Simulation summary

* Ba2ZnBr2Cl4 in P2_1: r²SCAN+rVV10 energy of formation -2.33 eV/atom
* ScAlO3 in R3m: r²SCAN+U, scaled to measurement energy of Mn⁴⁺'s ²E line from r2SCAN+U 1.92 eV